At the r2SCAN level, Sn₃Pd₂Sr₃ (Cmcm) shows a N(E_F) of 0.75 per eV per atom.
At the r2SCAN level, Mg2FeIrGe2 (Ibam) shows a N(E_F) of 0.20 per eV per atom.
According to r2SCAN, Au₈Ag₂Ta (Immm) has a N(E_F) of 0.39 per eV per atom.
At the r2SCAN level, GaPt₅Y₂ (I4mm) shows a N(E_F) of 0.28 per eV per atom.